Fe₃Pt₄Ti₂(001) surface in #12, 23.0 Å film
functional: r2SCAN meta-GGA
remark: doubtful
calculated band gap: 0.0 eV